Calculated properties

With r2SCAN molecular dynamics, we obtain for a lattice As atom given an initial recoil energy in GaAs (#216) (24.8 eV transferred to an atom coordinated to 4 Ga, single event, 144 atoms per cell, 0 K, initial momentum along [-0.08 -1 -0.75], 33° off the direction to a bonded atom, As lying 4.0 Å downrange at a lateral offset of 0.6 Å) a distance of the struck atom from its site (at 59.69 fs) of 3.10 Å, a distance of the struck atom from its site (at 89.91 fs) of 3.63 Å, a distance of the struck atom from its site (at 136.77 fs) of 4.32 Å, a distance of the struck atom from its site (at 200.53 fs) of 5.19 Å, a distance of the struck atom from its site (at 301.92 fs) of 5.74 Å and a distance of the struck atom from its site (at 452.62 fs) of 5.22 Å.
Calculations on an O atom (bonded to 1 Ga and 2 Zn at 1.83 to 1.93 Å) in amorphous indium gallium zinc oxide with an atomic ratio of In:Ga:Zn = 2:2:1 (defect-free quenched configuration #7) with DFT-r2SCAN (remark: such values missed their lab check; a learned potential made the glass) yield a quadrupole coupling C_Q of ¹⁷O of 4.72 MHz and a field-gradient asymmetry η of 0.22.
Calculations on the reaction Hf(NMe2)4 → HfC8H24N4(H)* (in which the surface's O-H bond parts, with what it took from the surface in brackets; Hf(NMe2)4 = tetrakis(dimethylamido)hafnium) at a full inhibitor layer of pivalic acid (bound by tBuCOOH + OH* → C5H9O2* + H2O; 3.3 per nm²), less one molecule per cell, on a-HfO₂ with an OH site density of 6.7 sites/nm² (A = 1.19 nm² per cell) with r2SCAN+rVV10 (remark: not checked against measurements; a product has no bond to the surface, and might desorb; one patch of a glass that a learned potential made) yield a reaction energy (from the separated reactants to the adsorbed products) of -0.65 eV.
Calculations on an In atom (with a share of the trapped electrons; neighbours O at 2.11, 2.11, 2.26 and 2.42 Å; nearest metal Ga at 2.74 Å; 1.66 Å from the defect) at an O vacancy holding one H (charge -1; as H on metal; the missing O was bonded to 3 In and 1 Ga; nearest metals Ga at 1.3 Å, In at 1.7 Å, In at 2.6 Å, In at 2.6 Å and In at 3.7 Å) in non-crystalline In-Ga oxide of metal composition In:Ga = 3:1 with LAK ΔSCF on r2SCAN geometries (remark: not checked against measurements; a learned potential made the glass; metals trap two of the electrons, and in HSE06 such forms are almost never as stable as charge +1; without the cell's charged background, about 0.2 eV higher per unit of positive charge) yield a core-level In 3d binding-energy shift (relative to its element's mean in the defect-free film) of -0.65 eV.
With RPBE-D3//r2SCAN+rVV10, we obtain for GeH2 adsorbed on α-cristobalite SiO2(101) with 4.9 single silanols per nm² (coverage 0.61 per nm², reacted: GeOH3 (with OH from the surface, on Si)) (remark: the same calculation in r2SCAN+rVV10 missed its lab check; other products may be lower) a reactive adsorption energy from the gas (negative if exothermic) of -0.75 eV.
Calculations on anti-site disordering in WSi₂ (#139) (chemical long-range order 0.50 on a scale from 0 for random to 1 for ordered) with DFT-PBEsol (remark: the lattice partly rebuilt itself on relaxing; a cell changed shape, which a film might not allow) yield a density of states at the Fermi level of 0.36 states/(eV atom) and an energy above the perfect crystal of 0.432 eV/atom.
With LDA on r2SCAN geometries, we obtain for the (112) antiphase boundary in GaSb (#216) (averaged over two nonequivalent interfaces) (remark: not checked against measurements; the two boundaries charge each other, so it depends on their spacing) a fault energy of 268 mJ/m².
Calculations on a Zr atom (bonded to 7 O at 2.05 to 2.29 Å; 3.6 Å into the amorphous ZrO2 from the electrode's outer plane) in a stack of TiN(001)/a-ZrO₂/TiN(001) (+5.2 O/nm²) with r2SCAN ΔSCF (remark: atoms' shifts narrowly missed their lab check; one small model of the interface; the shift's zero is unsure by a few tenths of an eV) yield a core-level Zr 3d binding-energy shift (relative to the mean line 3 to 5.5 Å from the metal in the amorphous ZrO2) of -0.23 eV.
Calculations on the reaction MoH2(Cp)* → MoH(Cp)* + H* on Mo(110) with optB88-vdW//rev-vdW-DF2 (remark: the same calculation in rev-vdW-DF2 missed its lab check) yield an activation barrier from the adsorbed reactant of 0.36 eV.
With r2SCAN-D4//ωB97X-D3(BJ), we obtain for the gas-phase dissociative ionization e⁻ + BH2(NEtMe) → BH2⁺ + NEtMe + 2 e⁻ (remark: not checked against measurements) a thermochemical threshold energy at 0 K of 13.82 eV.
With r2SCAN+rVV10, we obtain for Sn replacing B next to a vacant N site in a free-standing h-BN monolayer (remark: such values missed their lab check) a transition level above valence band (+1/0) of -0.07 eV, a transition level relative to the vacuum level (+1/0) of -6.11 eV, a transition level above valence band (0/-1) of 4.05 eV and a transition level relative to the vacuum level (0/-1) of -1.99 eV.
Calculations on a two-atom system of uncharged Li and Ir in free space (lowest state found, φ defined by V(r) = (Z_1Z_2e²/4πε_0r)φ(r)) with scalar-relativistic r2SCAN (remark: not checked against measurements) yield a screening function (0.4 Å apart) of 0.0861, a screening function (0.45 Å apart) of 0.0692, a screening function (0.5 Å apart) of 0.0559 and a screening function (0.6 Å apart) of 0.0373.
With transition-state theory with Eckart tunneling on ωB97M-V//ωB97X-D3(BJ), we obtain for the gas-phase formation of RhI(CO)₂ and CH₃CHCH₂ from Rh(CH₂CHCH₂)(CO)₂ and HI by protonolysis (remark: this method missed its lab check on rates) a log10 of the rate constant in cm³ molecule⁻¹ s⁻¹ (100 °C, high-pressure limit) of -16.9, a log10 of the rate constant in cm³ molecule⁻¹ s⁻¹ (200 °C, high-pressure limit) of -16.3, a log10 of the rate constant in cm³ molecule⁻¹ s⁻¹ (300 °C, high-pressure limit) of -15.9 and a log10 of the rate constant in cm³ molecule⁻¹ s⁻¹ (400 °C, high-pressure limit) of -15.6.
With PBE0-D3(BJ)/SMD//B3LYP-D4 with 12 explicit outer waters, we obtain for the conversion of aqueous [Cu(H₂O)₆]²⁺ to [Cu(H₃SiO₄)(H₂O)₅]⁺ by uptake of H₃SiO₄⁻ and loss of H₂O (ligand, in any protonation state: silicate) (remark: the same calculation in ωB97M-V/SMD missed its lab check; the method's mean absolute error on like measurements is 2.2 log units) a log10 of the binding constant at 25 °C of 5.8.
Calculations on antisite disorder in CuAl2 (I4/mcm) (long-range order parameter 0.74, where 1 is ordered and 0 random) with r2SCAN on PBEsol geometries yield a density of states at the Fermi level of 0.31 states/(eV atom) and an energy above the perfect crystal of 0.068 eV/atom.
Calculations on the reaction MoO2Cl* + H2 → (MoO2Cl·H2)* (with its H-H bond parted) on amorphous WO3 with 4.1 OH per nm² (a model of tungsten's native oxide), carrying the product of O-H* + MoO2Cl2 → O-MoO2Cl* + HCl (1.46 nm² cell) with HSE06-D3(BJ)//r2SCAN+rVV10 (remark: not checked against measurements; one patch of a glass that a learned potential made; the path was followed in a higher electronic state; the precursor's own reaction is doubtful) yield a reaction energy (from the separated reactants to the adsorbed products) of -0.53 eV.